First-principles data

cubic Y2O3, pair made of a missing O atom and a missing Y atom, charge 0, spin 1/2, on the Y site with 6 O at a mean 2.28 Å, about C1 symmetry, nucleus: O with 3 Y at 2.18 to 2.21 Å, 3.18 Å from the atom with the most spin
functional: PBEsol on HSE06 geometries
remark: this charge is never the stable one
¹⁷O A_iso: -4.76 MHz
uniaxial hyperfine constant b of the oxygen-17 nucleus (A∥ = a + 2b): -11.0 MHz
quadrupolar coupling constant χ of oxygen-17: -1.20 MHz
spin density integrated over the atom's Voronoi cell: 0.075 electrons

amorphous Si2N2O with 1.7 NH2, 3.4 OH and 3.4 NH per nm², reaction NH2* + N2H4 → NHNH2* + NH3 (surface group's replacement), 1.18 nm² supercell
functional: r2SCAN+rVV10
remark: its edge-sharing tetrahedra may be unusually reactive; one patch of a glass that a learned potential made
zero-point energy correction to the reaction energy (separated reactants to separated products): -0.01 eV

gaseous ScCl2(NHtBu), name: (tert-butylamido)dichloroscandium
functional: binary-encounter-Bethe (BEB) theory on Hartree-Fock orbitals with an ωB97M-V threshold
remark: not checked against measurements
k_iz (Maxwellian, T_e = 2 eV): 4e-16 m³/s
k_iz (Maxwellian, T_e = 3 eV): 3.6e-15 m³/s
k_iz (Maxwellian, T_e = 5 eV): 2.6e-14 m³/s
k_iz (Maxwellian, T_e = 10 eV): 1.4e-13 m³/s

Mo diffusion along the Σ7 (21-30)[0001] symmetric tilt grain boundary in hcp Ru
functional: RPBE
remark: the same calculation in r2SCAN missed its lab check
[4-510] diffusion activation energy, migration plus any defect formation: 3.51 eV

a-InZnO (In:Zn = 2:1), In atom (bonded to 5 O and 1 H; to 5 O without the defect; 1.87 Å from the defect) at interstitial H (charge -1; as H on metal; nearest metals In at 1.8 Å, In at 1.9 Å, Zn at 2.6 Å, In at 3.2 Å and Zn at 3.5 Å)
functional: DFT (r2SCAN)
remark: not checked against measurements; a learned potential made the glass; usually not the lowest form at this charge; without the cell's charged background, about 0.2 eV higher per unit of positive charge; with the core hole its sign may differ
In 1s BE shift (initial state only) vs. mean In BE of the defect-free film: -0.03 eV
initial-state In 1s core-level shift (CLS) from the same atom's binding energy in the pristine structure: 0.26 eV

substrate-free Hf0.5Zr0.5O2 film 8 cation layers thick, cut parallel to the (-101) plane of the monoclinic P21/c crystal, cations ordered in alternating Hf and Zr planes, 5 H2O per surface, in-plane cell area 35 Å²
functional: one-shot HSE06 on r2SCAN+rVV10 orbitals and geometries
remark: not checked against measurements; some molecules are loosely bound and turn easily; sensitive to the arrangement of H
ΔIP vs. bare film (bulk VBM reference, mean of both surfaces): -0.71 eV

amorphous Si3N4 slab bearing 4.3 NH2 and 4.3 NH per square nanometer of surface, etch step (*N)SiF3 + HF(g) + HF(g) → *NH + HF(g) + SiF4(g) (HF breaking the last Si-N back bond, with a second HF as the proton's relay; once the site has reacted with 2 HF), scission of the 1.68 Å bond at the Si with starting bonds Si-F 1.57, 1.58, 1.59 Å and Si-N 1.68 Å, in-plane cell area 1.16 nm²
functional: RPBE//r2SCAN+rVV10
remark: not checked against measurements; one patch of a glass that a learned potential made; one site of one small amorphous model; the reference surface relaxed to a lower form; the surface is metastable, as it has a lower form
reaction energy E_rxn (separated reactants to separated products, best of the sites sampled): -1.40 eV

ZrO2:Mg,Nb (6.25 and 12.5 cat%, respectively) in the monoclinic P21/c phase, fully relaxed, single Zr26Nb4Mg2O64 SQS
functional: r2SCAN+rVV10
lattice angle β: 99.1 deg
volume per cation: 34.43 Å3

clean (110) surface of molybdenum, band of the antisymmetric C-H stretch of CH3 bonded to three Mo (one mode per cell) at the reacting site after the step Pt(MeCp)Me3 → Pt(MeCp)Me2* + Me*, cell area 1.1 nm²
functional: rev-vdW-DF2
remark: such values missed their lab check in r2SCAN+rVV10; other bonds also changed, which the equation doesn't show; the product may have lower forms
harmonic vibrational frequency: 2622 cm⁻¹

OH-terminated α-cristobalite SiO2(101) with 4.9 single Si-OH groups per nm², band of the Si-O stretch of O bonded to Hf and Si (mixed with the Hf-O stretch of O bonded to Hf and Si; one mode per cell) at the reacting site before the step O-HfCl3* + Me2NNH2 → O-HfCl2(NHNMe2)* + HCl (earlier: HfCl4 binds at O-H and loses Cl as HCl), cell area 1.6 nm²
functional: DFT (PBEsol)
average bond length for the stretching mode: 1.629 Å

TS(RhH(PF3)3 + H2O → RhH2(OH)(PF3)3, gas-phase oxidative addition), reaction path with spin multiplicity 1
functional: ωB97X-D3(BJ)
breaking O–H bond length: 1.52 Å
Mayer bond order for the O-H bond being cleaved: 0.26
Rh-O distance (forming bond): 2.13 Å
MBO(Rh···O) for the bond being formed: 0.63
Rh-H distance (forming bond): 1.59 Å
MBO(Rh···H) for the bond being formed: 0.66

amorphous Ga2O3 (a-Ga2O3), O atom (bonded to 3 Ga; 3.60 Å from the defect) at interstitial H (charge -1; as a hydroxyl; nearest metals Ga at 2.5 Å, Ga at 2.5 Å, Ga at 2.7 Å, Ga at 3.2 Å and Ga at 3.2 Å)
functional: DFT (r2SCAN)
remark: not checked against measurements; a learned potential made the glass; metals trap two of the electrons; without the cell's charged background, about 0.2 eV higher per unit of positive charge; with the core hole its sign may differ
O 1s BE shift (initial state only) vs. mean O BE of the defect-free film: -0.52 eV
initial-state O 1s core-level shift (CLS) from the same atom's binding energy in the pristine structure: 0.03 eV

Mg_6 on ML 1T-PtSe2, unreacted with the surface
functional: r2SCAN+rVV10
remark: this method missed its lab check; a larger cell may hold a lower, longer shape; rests on an intact structure that is metastable against reacting with the surface; the flat form isn't level
energy change on going from the flat-lying to the heaped or upright form: -0.31 eV

Pt2Si [I4/mmm], suspended (101)-oriented film, 0.33 nm in thickness,, atomic layers: 3, termination: Pt on Si (both surfaces), as-cut outer layer spacing: 0.82 Å
functional: RPBE on rescaled r2SCAN geometries
g(E_F), electronic density of states per atom at the Fermi level: 0.463 states/(eV atom)

amorphous In-Zn oxide (In:Zn = 1:3), O atom (bonded to 1 In and 3 Zn; 3.09 Å from the defect) at an O vacancy (charge +2; the missing O was bonded to 1 In and 3 Zn; nearest metals Zn at 2.3 Å, In at 2.3 Å, Zn at 2.6 Å, Zn at 2.7 Å and Zn at 2.7 Å)
functional: HSE06 on r2SCAN geometries
remark: such values missed their lab check; a learned potential made the glass
C_Q(¹⁷O): 2.08 MHz

Ta5N6 [P6_3/mcm], Os dopant on a Ta site, lowest-energy inequivalent site
functional: PBEsol on r2SCAN geometries
remark: not checked against measurements
defect formation energy of dissolved Os, chemical potentials fixed by bulk Os and bulk Ta: 3.95 eV